With HISS, we obtain for a missing As atom with added S near the Al2O3-on-As-terminated-In0.5Ga0.5As(001) interface (distance from interface 1 1.1 Å, within In0.5Ga0.5As, upper (001) face ending in As and adjoining Al2O3) (remark: one site in one model; one charge is only metastable; includes a wider rearrangement of the stack; its depth differs with its charge; the same calculation in HSE06 missed its lab check) an Et − Ev (+1/-1), In0.5Ga0.5As of 1.28 eV.